{"compound": "tetragonal ordered SrSe₀.₈Te₀.₂", "space_group": "I4/m", "method": "HSE06 hybrid DFT", "elastic Debye temperature θ_D [K]": 253.2}
{"compound": "trigonal Ge₃SeTe₂", "space_group": "P3m1", "system": "+1.2% biaxial strain in the (0001) plane", "method": "HSE06 hybrid DFT", "softest optical mode frequency at q = 0 (negative if unstable) [cm⁻¹]": 52.48}